An O atom (neighbours Ga at 1.82 Å (which has 4 O), Ga at 1.84 Å (4 O), Zn at 2.05 Å (6 O); 2.88 Å from the defect) at an O vacancy (charge 0; the missing O was bonded to 2 Ga and 1 Zn; nearest metals Ga at 1.1 Å, Zn at 2.1 Å, Ga at 2.8 Å, Ga at 3.0 Å and Ga at 3.2 Å) in amorphous-phase InGaZnO$_4$ was studied in r2SCAN with half a core hole (remark: such values missed their lab check; a learned potential made the glass), where its shift of the onset of the O K-edge absorption (relative to the same atom without the defect) equals -0.71 eV and its shift of the centroid of the O K-edge absorption (relative to the same atom without the defect) equals -0.53 eV.